Simulation summary

We ran PET-OMat-S (machine-learned potential) on a Ge-for-In substitution in antiperovskite Sc<sub>3</sub>InN (space group Pm-3m, No. 221) (1/7 substitution) and found that its substitution energy E<sub>sub</sub> is -0.22 eV.
We ran PET-OMat-S (machine-learned potential) on an Au-for-Nb substitution (5-fold site) in γ-Nb<sub>4</sub>N<sub>3</sub> (space group I4/mmm, No. 139) (1/20 substitution) and found that its substitution energy E<sub>sub</sub> is 2.91 eV.
We ran r2SCAN+SOC on a Bi-for-Nb substitution in Nb<sub>3</sub>Te<sub>4</sub> (space group P6<sub>3</sub>/m, No. 176) (1/12 substitution) (remark: doubtful: it includes the strain energy of another functional's geometry) and found that its substitution energy E<sub>sub</sub> is 2.76 eV.
When a Mo-for-W substitution in WAl<sub>5</sub> (space group P6<sub>3</sub>22, No. 182) (1/6 substitution) is calculated with SCAN+rVV10 (remark: doubtful: it includes the strain energy of another functional's geometry), the substitution energy E<sub>sub</sub> is -0.58 eV.
When a Se-for-O substitution (next to 2 Ir) in Y<sub>2</sub>Ir<sub>2</sub>O<sub>7</sub> (space group Fd-3m, No. 227) (1/28 substitution) is calculated with MACE-MPA-0 (machine-learned potential), the substitution energy E<sub>sub</sub> is 4.03 eV.
We ran PET-OMat-S (machine-learned potential) on Y substituting for Pr in PrRu2P2 (space group I4/mmm) (1 in 5) and found that its substitution energy E<sub>sub</sub> is -0.03 eV.
We ran MACE-MPA-0 (machine-learned potential) on an In-for-Pt substitution (next to 6 Se) in a sheet of ordered PtS<sub>0.5</sub>Se<sub>1.5</sub> (1/12 substitution) and found that its substitution energy E<sub>sub</sub> is 0.19 eV.
When a Sb-for-Pd substitution (site 2 of 2) in Pd<sub>2</sub>Al (space group Pnma, No. 62) (1/16 substitution) is calculated with MACE-MPA-0 (machine-learned potential), the substitution energy E<sub>sub</sub> is 1.58 eV.